silicon, vanadium on a lattice site by r2SCAN meta-GGA → unpaired-electron count n_unp at a net charge of -1 2, V site-projected magnetic moment inside the PAW augmentation sphere, defect charge -1 1.85 μB
the gas-phase reaction N(CH3)3 → CH3N(CH2)CH3 + H by a collision-limit estimate on PBE0-D3(BJ) with Lindemann falloff (remark: not checked against measurements) → upper bound on the rate constant as log10(k/s⁻¹), 300 °C, 100 Pa N2 -15.9